{"formula": "Cr2InS4", "sg": "I41/amd", "xc": "N12", "mean density of states in a window of roughly ±0.4 eV centred on E_F [states/eV per atom]": 0.561, "spin polarisation in the vicinity of the Fermi level [%]": -40.18, "maximum local spin moment [Bohr magnetons]": 2.515}
{"formula": "IrLaSr", "sg": "P3m1", "case": "Ce_La defect, 1 in every 9 substituted", "xc": "HSEsol", "mean density of states in a window of roughly ±0.4 eV centred on E_F [states/eV per atom]": 0.479}
{"formula": "TiHf2CN2", "sg": "P-3m1", "case": "Zr_Hf defect, 1 in every 8 substituted", "xc": "DFT-PBEsol", "mean density of states in a window of roughly ±0.4 eV centred on E_F [states/eV per atom]": 0.328}
{"formula": "Cu2Ti", "sg": "Cmcm", "case": "(1 0 0) surface plane, thickness t = 15.7 Å", "xc": "MS-PBEl", "mean density of states in a window of roughly ±0.4 eV centred on E_F [states/eV per atom]": 0.824}
{"formula": "Pd7Mo", "sg": "Fmmm", "xc": "DFT-HSE06", "mean density of states in a window of roughly ±0.4 eV centred on E_F [states/eV per atom]": 0.616}
{"formula": "Ti2Co3NiAl10", "sg": "Amm2", "xc": "DFT (LDA)", "mean density of states in a window of roughly ±0.4 eV centred on E_F [states/eV per atom]": 0.468}
{"formula": "AlAu3Y4", "sg": "Pmm2", "case": "neutral Au_Y defect (next to 4 Al and 3 Au), supercell size: 32 atoms", "xc": "DFT-r2SCAN", "mean density of states in a window of roughly ±0.4 eV centred on E_F [states/eV per atom]": 0.725}
{"formula": "Al2Hf3", "sg": "P4_2/mnm", "xc": "DFT-HSE06", "mean density of states in a window of roughly ±0.4 eV centred on E_F [states/eV per atom]": 0.667}
{"formula": "IrLaCa", "sg": "Pnma", "case": "neutral Va_Ir defect, supercell size: 24 atoms", "xc": "DFT-r2SCAN", "mean density of states in a window of roughly ±0.4 eV centred on E_F [states/eV per atom]": 0.690}
{"formula": "Al2CuIr", "sg": "Cmme", "case": "neutral Cu_Al defect (14-fold site), supercell size: 32 atoms", "xc": "vdW-DF2", "mean density of states in a window of roughly ±0.4 eV centred on E_F [states/eV per atom]": 0.203}
{"formula": "WMoRh2", "sg": "I4/mmm", "case": "neutral Rh vacancy, 32-atom cell", "xc": "DFT-r2SCAN", "mean density of states in a window of roughly ±0.4 eV centred on E_F [states/eV per atom]": 0.642}
{"formula": "InPd4Sr", "sg": "F-43m", "case": "Cu_Pd defect, 1 in every 16 substituted", "xc": "r2SCAN+rVV10", "mean density of states in a window of roughly ±0.4 eV centred on E_F [states/eV per atom]": 0.386}
{"formula": "ordered InSbSe0.5Te2.5", "sg": "Cm", "xc": "r2SCAN+D3(BJ)", "remark": "doubtful: the average over energy may be far from the value at the Fermi level itself, and can even change the other way", "mean density of states in a window of roughly ±0.4 eV centred on E_F [states/eV per atom]": 0.146}
{"formula": "Sc6P3As2Sb", "sg": "P-1", "case": "Sr substituting for Sc (next to 2 As, 3 P and 1 Sb), 1 in 18", "xc": "DFT-HSE06", "mean density of states in a window of roughly ±0.4 eV centred on E_F [states/eV per atom]": 0.121}
{"formula": "Al2RhRu2Ta", "sg": "P4mm", "case": "neutral Va_Ru defect (site 3 of 4), supercell size: 48 atoms", "xc": "r2SCAN+SOC", "mean density of states in a window of roughly ±0.4 eV centred on E_F [states/eV per atom]": 0.507}
{"formula": "Al5Se8", "sg": "F-43m", "xc": "DFT-PBEsol", "mean density of states in a window of roughly ±0.4 eV centred on E_F [states/eV per atom]": 0.437}
{"formula": "ordered Zr0.8Ti0.2C", "sg": "R-3m", "xc": "DFT-PBEsol", "mean density of states in a window of roughly ±0.4 eV centred on E_F [states/eV per atom]": 0.168}
{"formula": "Sn2Ir2Ca", "sg": "Cmme", "case": "Zr_Ca defect, 1 in every 6 substituted", "xc": "HSE03", "mean density of states in a window of roughly ±0.4 eV centred on E_F [states/eV per atom]": 0.355}
{"formula": "ZrTi2CrN4", "sg": "I4/mmm", "case": "neutral Va_Cr defect, supercell size: 32 atoms", "xc": "DFT-r2SCAN", "mean density of states in a window of roughly ±0.4 eV centred on E_F [states/eV per atom]": 0.329, "spin polarisation in the vicinity of the Fermi level [%]": 7.52, "net μ_spin per cell [Bohr magnetons]": 8.615, "maximum local spin moment [Bohr magnetons]": 2.858}
{"formula": "Mo2W3Nb2", "sg": "R-3m", "case": "neutral Mo_Nb defect, supercell size: 28 atoms", "xc": "DFT-r2SCAN", "mean density of states in a window of roughly ±0.4 eV centred on E_F [states/eV per atom]": 0.431}
{"formula": "WV3Ta2", "sg": "R-3m", "xc": "mBEEF", "mean density of states in a window of roughly ±0.4 eV centred on E_F [states/eV per atom]": 0.749}
{"formula": "KCuF3", "sg": "Pm-3m", "case": "neutral Cu vacancy, 40-atom cell", "xc": "DFT-PBEsol", "mean density of states in a window of roughly ±0.4 eV centred on E_F [states/eV per atom]": 0.309}
{"formula": "Ni5Pu", "sg": "P6/mmm", "case": "Au_Ni defect (6-fold site), 1 in every 30 substituted", "xc": "SOGGA", "mean density of states in a window of roughly ±0.4 eV centred on E_F [states/eV per atom]": 1.910, "spin polarisation in the vicinity of the Fermi level [%]": 71.57, "net μ_spin per cell [Bohr magnetons]": 18.84, "maximum local spin moment [Bohr magnetons]": 4.802}
{"formula": "In2CuCa", "sg": "Cmcm", "case": "Sr_Ca defect, 1 in every 8 substituted", "xc": "DFT-PBEsol", "mean density of states in a window of roughly ±0.4 eV centred on E_F [states/eV per atom]": 0.344}